At the RPBE level, ordered In0.75Al0.25Sb (space group P3m1) shows an atomic volume of 36 Å3/atom.
According to PET-MAD-S 1.6 (machine-learned potential), V6CN5 (space group P2/m) (+1% biaxial strain in the (001) plane) has an atomic volume of 9 Å3/atom.